r2SCAN+rVV10 run on (2×1)-reconstructed Si(100) surface with each dimer capped by one NH₂ and one H and all NH₂ on the same side of the row, band of the Si-N stretch of NH bonded to Hf and Si (one mode per cell) at the reacting site after the step N-H* + HfCl4 → N-HfCl3* + HCl, 1.2 nm² cell (remark: the product may have lower forms) finished: mean bond length ⟨r⟩ of the stretching bonds = 1.734 Å, Cartesian interatomic force constant along the bond = 18.6 eV/Å², weight of the assigned motion in the band = 59 %
r2SCAN+rVV10 run on a-SiO₂ with 4.1 surface OH sites per nm², band of the Si-O stretch of O bonded to Hf and Si (the higher in wavenumber of 2 such; one mode per cell) at the reacting site after the step O-H* + O-Hf(NEtMe)3* → (O)2Hf(NEtMe)2* + HNEtMe (earlier: Hf(NEtMe)4 binds at O-H and loses NEtMe as HNEtMe), 1.5 nm² cell (remark: one small patch, and a learned potential made the glass; the product may have lower forms) finished: mean bond length ⟨r⟩ of the stretching bonds = 1.608 Å, Cartesian interatomic force constant along the bond = 26.9 eV/Å², weight of the assigned motion in the band = 50 %